Compound	Symmetry	Theory	one-third of the trace of the high-frequency dielectric tensor	Directionally averaged long-wavelength refractive index	Optical birefringence (extraordinary minus ordinary)
CsRbTl2Cl6	F-43m	DFT (PBEsol)	5.399	2.324	0.000